DFT results

## amorphous InGaZnO$_{4}$ generated with a cooling rate of 3 K/ps, O atom (bonded to 1 In, 2 Ga and 1 Zn; 2.69 Å from the defect) at an O vacancy holding one H (charge +1; as H on metal; the missing O was bonded to 1 In, 1 Ga and 1 Zn; nearest metals In at 1.7 Å, Ga at 2.1 Å, Zn at 2.2 Å, Zn at 2.8 Å and Ga at 3.0 Å)
r²SCAN results
remark: not checked against measurements; a learned potential made the glass; without the cell's charged background, about 0.2 eV higher per unit of positive charge; with the core hole its sign may differ
initial-state oxygen 1s core-electron binding energy minus its mean value in the film without defects: 0.54 eV
O 1s BE shift (initial state only, same atom, defective minus pristine): 0.25 eV